- clean anatase (101) face of TiO2, reaction AlMe3 → AlMe2* + Me* (dissociative adsorption), periodic cell with a 1.16 nm² cross section: r2SCAN+rVV10 (remark: charges from the smooth valence density) total Bader charge of the atoms that came from the gas (at the transition state) 0.42 e, total Bader charge of the atoms that came from the gas (with the products adsorbed) 0.53 e
- bare β-Si3N4(10-10), etch step F2(g) → 2 F (each on 1 Si), with the surface's N-Si and N-Si and N-Si parted (F2 breaking its F-F bond), 1.32 nm² cell: r2SCAN+rVV10 (remark: charges from the smooth valence density) total Bader charge of the atoms that came from the gas (with the products adsorbed) -1.69 e